Calculated properties

When substitutional P at a site 2.2 Å below the Nb(110) surface is calculated with BEEF-vdW on rescaled rev-vdW-DF2 geometries (remark: the same calculation in rev-vdW-DF2 missed its lab check on pure metals), the substitution energy of P for Nb (P referenced to gas-phase PH3 minus 3/2 H2, Nb to solid Nb) is -0.78 eV and the segregation energy E_seg with respect to the same type of site at a depth of 4.6 Å (negative if this site is favoured) is 0.45 eV.